compound; space group; system; theory; result
Pt7Al; Fm-3m; Hg substituting for Al, 1 in 4; BEEF-vdW; density of states within about 0.4 eV of the Fermi level 1.062 states/eV per atom
YScAlN3; P3m1, No. 156; Si replacing Al (site 1 of 2), sublattice concentration 1/8; HSE06; calculated gap between filled and empty levels 0.000 eV
Sc2FeRh5B2; P4/mbm, No. 127; -; PBEsol; "density of states within about 0.4 eV of the Fermi level 0.474 states/eV per atom; spin polarisation near the Fermi level -18.48 %; largest spin moment on one atom 3.192 μB"
VAgAl2; P4/mmm, No. 123; -; r2SCAN; density of states within about 0.4 eV of the Fermi level 0.410 states/eV per atom